According to DFT-PBEsol, cubic Au1 Ba2 (No. 225) has a second-order elastic constant C44 of 2.87 GPa, a free-carrier plasma energy averaged over all directions of 4.000 eV, a bulk resistivity × MFP, directional mean of 15.27 10⁻¹⁶ Ω m², a Hill-averaged Poisson ratio of 0.369, a polycrystalline longitudinal sound velocity of 2.232 km s⁻¹ and an isotropic aggregate V_S of 1.018 km s⁻¹.
At the rMS-RPBEl level, tetragonal Al2 B1 Ga1 N4 (No. 121) shows a conduction-band effective mass of 0.40 mₑ.
According to DFT (LDA), trigonal C1 N1 Ta2 (No. 156) has a density of states within about 0.2 eV of the Fermi energy of 0.599 states/eV per atom and an average band velocity magnitude at E_F of 3.443 10⁵ m/s.
At the r2SCAN+SOC level, orthorhombic Al1 Ga3 N1 Sb3 (No. 25) shows an E_form of -0.14 eV per atom.
According to DFT-PBEsol, hexagonal Cu2 In3 La1 (No. 191) has a second-order elastic constant C33 of 146.9 GPa, a second-order elastic constant C44 of 50.13 GPa, a Hill-averaged Poisson ratio of 0.275, a polycrystalline longitudinal sound velocity of 4.125 km s⁻¹, an isotropic aggregate V_S of 2.297 km s⁻¹ and a Θ_D (elastic) of 276.9 K.
According to HSE06+D3, monoclinic I4 Li1 Sc1 (No. 10) has a V/N of 35.5 Å³/atom.
At the DFT-PBEsol level, rhombohedral Al3 Ga1 In1 P5 (No. 160) shows a conduction-band effective mass of 0.35 mₑ.
At the PET-OMat-S (machine-learned potential) level, trigonal Cd6 Se1 Te5 (No. 156) shows a V/N of 35.2 Å³/atom.
According to DFT-PBEsol, tetragonal Ga4 In1 Sb5 (No. 119) (remark: without LO-TO splitting) has a highest optical phonon frequency at Γ of 219 1/cm.
At the optB86b-vdW level, trigonal C1 Hf2 N3 Zr2 (No. 164) shows a density of states within about 0.2 eV of the Fermi energy of 0.267 states/eV per atom.
According to DFT-PBEsol, CsYIn2Br6 (R3) has an E_form of -1.49 eV per atom.
At the DFT (LDA) level, trigonal S2 Se2 Sn1 Ta1 (No. 156) shows a density of states within about 0.2 eV of the Fermi energy of 0.522 states/eV per atom.